Calculated properties

Task: estimate the r²SCAN result for cubic CuSnSb (F-43m).
Answer: calculated band gap 0.00 eV

Q: What does r²SCAN give for monoclinic La2AlSn2 (C2/m)?
A: The average La Bader charge is 1.35 e, the average Al Bader charge is 0.44 e and the average Sn Bader charge is -1.57 e.